We ran PBE on Ti2HfBa3O9 (Amm2, orthorhombic) (+2% uniaxial strain along [001], other dimensions held) (remark: doubtful) and found that its direction-averaged hole mass mh (harmonic mean) is 1.666 m_0.